Calculated properties

amorphous HfO₂ with 6.7 OH/nm², reaction Hf(NEtMe)4 → HfC12H32N4(H)* (in which the surface's O-H bond parts, with what it took from the surface in brackets; Hf(NEtMe)4 = tetrakis(ethylmethylamido)hafnium) at a full inhibitor layer of acetylacetone (enol) (bound by Hacac + OH* → C5H7O2* + H2O; 3.3 per nm²), surface cell area 1.19 nm², p = 10 Pa by transition-state theory on HSE06-D3(BJ)//r²SCAN+rVV10 (remark: not checked against measurements; a product has no bond to the surface, and might desorb; crowded by its periodic images; one patch of a glass that a learned potential made; the product can fall back, so it assumes a further step that takes 1 s; with estimated vibrations) → log10 of the net rate per site in s⁻¹ at 150 °C, for this reaction in the absence of competing ones -27.3, log10 of the net rate per site in s⁻¹ at 250 °C, for this reaction in the absence of competing ones -25.6, log10 of the net rate per site in s⁻¹ at 350 °C, for this reaction in the absence of competing ones -24.4
bare W(110) slab, reaction [C8H17S]* + MoCl5 → Cl* + [C8H17S]MoCl4 at a full inhibitor layer of 1-octanethiol (bound by OctSH → C8H17S* + ½ H2; 6.1 per nm²), 1.48 nm² surface unit cell by optB88-vdW//r²SCAN+rVV10 (remark: not checked against measurements; other bonds change too) → reaction energy with the products still adsorbed, referenced to the separated reactants 1.41 eV
amorphous SiO₂ with 4.1 OH/nm², HfCl4 adsorbed on a full inhibitor layer of (dimethylamino)dimethyl(3,3,3-trifluoropropyl)silane (bound by SiMe2(C2H4CF3)(NMe2) + H* → SiC5H10F3* + C2H7N; 2.1 per nm²), 1.45 nm² surface unit cell by ωB97M-V//r²SCAN+rVV10 (remark: not checked against measurements; one patch of a glass that a learned potential made; the slab has a lower form) → adsorption energy for molecular (undissociated) adsorption, negative if favourable -0.82 eV
clean TiN(100), reaction [C2H5S]* + Ru(tmm)(CO)3 → [C2H5S]Ru(tmm)(CO)2* + CO (Ru(tmm)(CO)3 = tricarbonyl(trimethylenemethane)ruthenium) at a full inhibitor layer of diethyl disulfide (bound by Et2S2 → 2 C2H5S*; 2.8 per nm²), 1.78 nm² surface unit cell by r²SCAN+rVV10 (remark: not checked against measurements; a higher saddle may lie on the way; from a constrained structure, not a true saddle) → TS energy relative to separated reactants 2.01 eV
bare Cu(110) slab, reaction Ru(EtCp)2 → Ru(EtCp)* + EtCp* (Ru(EtCp)2 = bis(ethylcyclopentadienyl)ruthenium), 1.08 nm² surface unit cell by optB88-vdW//r²SCAN+rVV10 (remark: r2SCAN+rVV10 missed its lab check on barriers; the saddle covers only part of the step) → TS energy relative to separated reactants 0.04 eV
bare Mo(110) slab, MoF6 adsorbed on a full inhibitor layer of butanal (bound by butanal → C4H7O* + ½ H2; 5.9 per nm²), less one molecule per cell,, 1.54 nm² surface unit cell by r²SCAN+rVV10 (remark: it binds more strongly between the inhibitors; the adsorbed precursor is ionized, so this holds only at about one per cell) → shortest fluorine–hydrogen distance, from the molecule to an inhibitor 2.26 Å, precursor Mo height above the top non-hydrogen atom of the undisturbed layer 1.1 Å, sum of the Bader net atomic charges over the adsorbed molecule -0.82 e
bare Ru(0001) slab, tricarbonyl(trimethylenemethane)ruthenium adsorbed on a full inhibitor layer of (tert-butyl)(dimethylamino)dimethylsilane (bound by SiMe2(tBu)(NMe2) → SiC8H20N* + ½ H2; 1.9 per nm²), 1.57 nm² surface unit cell by r²SCAN+rVV10 (remark: it binds more strongly between the inhibitors) → shortest oxygen–hydrogen distance, from the molecule to an inhibitor 2.59 Å, precursor Ru height above the top non-hydrogen atom of the undisturbed layer 1.4 Å, sum of the Bader net atomic charges over the adsorbed molecule -0.01 e
wurtzite CoO(0001) with 5.7 bridging OH per nm² (a model of native cobalt oxide), reaction O-H* + Hf(NMe2)4 → O-Hf(NMe2)3* + HNMe2 (Hf(NMe2)4 = tetrakis(dimethylamido)hafnium) at a full inhibitor layer of 3-hexyne (bound by hexyne + H* → C6H11*; 2.8 per nm²), less one molecule per cell,, 1.40 nm² surface unit cell by rev-vdW-DF2//r²SCAN+rVV10 (remark: not checked against measurements; this method nearly closes the oxide's gap) → reaction energy with the products still adsorbed, referenced to the separated reactants -1.81 eV